Computed values

Within transition-state theory on HSE06-D3(BJ)//r²SCAN+rVV10, the etch step (*Si)3Si(CH3) + H2O(g) → (*Si)2Si(CH3)(OH) + *SiH (H2O breaking the Si-Si back bond) on Si(111), with one CH3 on each top Si atom (1.15 nm² cell) (remark: r2SCAN+rVV10 missed its lab check on barriers) is found to have a decadic logarithm of the barrier-crossing frequency per vacant site in s⁻¹ from the gas at 1 Torr and 25 °C of -43.8, a decadic logarithm of the barrier-crossing frequency per vacant site in s⁻¹ from the gas at 1 Torr and 250 °C of -24.2, a decadic logarithm of the barrier-crossing frequency per vacant site in s⁻¹ from the gas at 1 Torr and 600 °C of -13.7 and a log10 of the forward rate constant (s⁻¹) at 25 °C, starting from the adsorbed reactant of -37.2.
Within transition-state theory on RPBE//r²SCAN+rVV10, the ligand transfer F* + GeCl4 → Cl* + GeFCl3, which hands Cl to a top Si atom (originally bonded to 3 O and 1 F) on α-cristobalite SiO2(101), θ(F) = 4.9 nm⁻² (surface area of 1.63 nm² per cell) (remark: r2SCAN+rVV10 missed its lab check on barriers) is found to have a common logarithm of the reaction frequency per free site in s⁻¹ at 150 °C, gas supplied at 1 Torr of -32.3, a common logarithm of the reaction frequency per free site in s⁻¹ at 250 °C, gas supplied at 1 Torr of -26.0 and a common logarithm of the reaction frequency per free site in s⁻¹ at 350 °C, gas supplied at 1 Torr of -21.6.